Within r2SCAN+U, PdMnF6 (R-3) is found to have a volume of 12.4 Å³/atom. LiFe2Ni6Ge4 (P6/mmm) was studied in r2SCAN meta-GGA, where its largest atomic moment equals 3.29 μB, its magnetisation equals 0.00 T, its size of the spin polarisation at Fermi level equals 0.0 % and its lead of parallel spins over the best other order equals -79 meV per magnetic atom. Within r2SCAN+rVV10, Ba3GeSe (Cmcm) is found to have a density of 4.67 g/cm³, a cohesive energy of 3.93 eV/atom and a states at Fermi level of 0.051 per eV per atom. LaK6Sb3 (C2/m) was studied in r2SCAN+rVV10, where its formation energy equals -0.72 eV/atom. ZrHf2O6 (P-31m) was studied in r2SCAN+D4, where its calculated band gap equals 4.62 eV. HgF2 (I41/amd) was studied in HSE06 hybrid DFT, where its calculated least direct gap equals 3.22 eV. Within DFT (PBE), PtCo5 (P-62m) is found to have a density of 11.51 g/cm³, an energy above competing phases of 23 meV/atom, a cohesive energy of 5.15 eV/atom and a states at Fermi level of 0.87 per eV per atom. VMnKO4 (P-3) was studied in r2SCAN+U, where its lead of parallel spins over the best other order equals -8 meV per magnetic atom. LiAlO2 (R3m) was studied in DFT (PBE), where its density equals 3.28 g/cm³, its energy above competing phases equals 45 meV/atom and its cohesive energy equals 5.50 eV/atom. Experimentally, LiAlO2 (phase not stated) has a density of 2.554 g/cm³. Pb2MgGd2 (P4/mbm) was studied in r2SCAN meta-GGA, where its formation energy equals -0.56 eV/atom. Within the learned potential PET-OMATPES, at its own relaxed structure and not DFT's, CrRb2I4Br (I4mm) is found to have a volume, as a learned potential alone relaxes it of 42.89 Å³ per atom, a formation energy, as a learned potential alone relaxes it of -1.280 eV per atom and an energy above rivals, as a learned potential alone relaxes it of 52 meV per atom. AlTcSi (P4/nmm) (temperature: 1200) was studied in PET-MAD, by classical dynamics at 300 K, where its linear thermal expansion at 300 K in dynamics under a universal potential equals 10.0 10⁻⁶/K. Within HSE06 hybrid DFT, In4PdBr4 (P-43m) is found to have a calculated band gap of 1.34 eV. C3O3N3Cl3 (C2/c) was studied in r2SCAN+D4, where its density equals 2.03 g/cm³ and its energy above competing phases equals 309 meV/atom. Within r2SCAN meta-GGA, CoMgBa2O6 (Fm-3m) is found to have a net magnetic moment of 0.30 μB/atom. Within r2SCAN meta-GGA, Pd6GdK (Fm-3m) is found to have a formation energy of -0.25 eV/atom. CuIn5Te8 (P-42m) was studied in r2SCAN+rVV10, where its density equals 5.76 g/cm³, its energy above competing phases equals 7 meV/atom and its cohesive energy equals 3.07 eV/atom. NbLiO3 (C2/c) was studied in DFT (PBE), where its density equals 4.09 g/cm³, its energy above competing phases equals 29 meV/atom and its cohesive energy equals 6.14 eV/atom. In the lab, NbLiO3 (R3c) shows a density of 4.6 g/cm³. Fe4Ni11S16 (P3m1) was studied in r2SCAN meta-GGA, where its calculated band gap equals 0.00 eV. RbSbB2O6 (Pmn21) was studied in r2SCAN meta-GGA, where its formation energy equals -2.18 eV/atom. Os7Ta3Ti4 (P4/mmm) was studied in DFT (PBE), where its volume equals 15.4 Å³/atom. NdNaSe2 (P-3m1) was studied in r2SCAN+rVV10, where its formation energy equals -1.91 eV/atom. HgK2O2 (I4/mmm) was studied in r2SCAN meta-GGA, where its density equals 4.86 g/cm³, its energy above competing phases equals -224 meV/atom and its cohesive energy equals 2.77 eV/atom. Within r2SCAN meta-GGA, V5S4 (I4/m) is found to have a density of 5.04 g/cm³.